elementary step SiCl(CH3)2* + * → Si(CH3)2* + Cl* on Ru(0001) by harmonic transition-state theory on rev-vdW-DF2 (remark: this method missed its lab check on barriers) → log10 of the forward rate constant in s⁻¹ at 200 °C 13.0, log10 of the forward rate constant in s⁻¹ at 300 °C 13.0, log10 of the forward rate constant in s⁻¹ at 400 °C 13.0, log10 of the reverse rate coefficient in s⁻¹ per surface site at 300 °C, for unit coverages of the reacting species 7.2